Simulation summary

At the r2SCAN+rVV10 level, a gain peak (mostly the Ge-H stretch of GeH bonded to four Ge) in the infrared difference spectrum (after less before, reacting groups only, field normal to the surface, 20 cm-1 line width) of the step GeH3* → GeH* + H2(g) (at two bonded surface atoms (Ge-GeH3 and Ge-H)) on H/Ge(110) (H-capped everywhere but the reacting site) (lateral cell size 1.4 nm²) (remark: not checked against measurements; the product may have lower forms) shows an IR intensity gained per cell (single-line equivalent at equal height) of 3.3 km/mol.
At the r2SCAN+rVV10 level, a gain peak (mostly the O-H stretch of hydrogen-bonded OH bonded to two Al) in the infrared difference spectrum (after less before, reacting groups only, field normal to the surface, 20 cm-1 line width) of the step O-H* + SiH3(NSi2H6) → O-SiH3* + disilazane on (0001)-oriented α-Al2O3 with a hydroxylated surface (15.3 bridging OH sites/nm²) (lateral cell size 1.4 nm²) (remark: not checked against measurements; the product may have lower forms) shows an IR intensity gained per cell (single-line equivalent at equal height) of 52 km/mol.
According to r2SCAN+rVV10, a gain peak (mostly the O-H stretch of weakly hydrogen-bonded OH bonded to Si; the highest in wavenumber of 3 such) in the infrared difference spectrum (after less before, reacting groups only, field normal to the surface, 20 cm-1 line width) of the step Zr-O-H* + HfCl4 → Zr-O-HfCl3* + HCl (earlier: ZrCl4 binds at O-H and loses Cl as HCl, then H2O replaces the grafted group's Cl with OH, releasing HCl (three times)) on α-cristobalite SiO2(101) with 4.9 single silanols per nm² (1.6 nm² cell) (remark: not checked against measurements; the product may have lower forms) has an IR intensity gained per cell (single-line equivalent at equal height) of 11 km/mol.
At the r2SCAN+rVV10 level, a gain peak (mostly the C-C stretch of CH bonded to two C and Ru) in the infrared difference spectrum (after less before, reacting groups only, field normal to the surface, 20 cm-1 line width) of the step RuCp2 → Ru(C5H5)* + C5H5* on pristine W(110) (lateral cell size 1.1 nm²) (remark: not checked against measurements; the product may have lower forms) shows an IR intensity gained per cell (single-line equivalent at equal height) of 1.8 km/mol.